Simulation summary

Nb₄C₃N (Fmm2, No. 42) by DFT (r2SCAN) => mean interatomic distance between carbon and its 6 nearest neighbouring atoms 2.259 Å
Zr₃Ta₆B₂C (C2/m, No. 12) by DFT (PBEsol) => mean interatomic distance between carbon and its 6 nearest neighbouring atoms 2.218 Å, mean interatomic distance between boron and its 6 nearest neighbouring atoms 2.274 Å